Computed values

We ran HSE06+D3(BJ) on C14H4O12 (P-1) and found that its calculated smallest valence-to-conduction band gap at the same k-point is 3.255 eV and its hole effective mass mh* harmonically averaged over directions is 1.732 mₑ.
When CsPbSiO3F (P-6m2) is calculated with evGW0@r²SCAN, the calculated smallest valence-to-conduction band gap at the same k-point is 5.596 eV.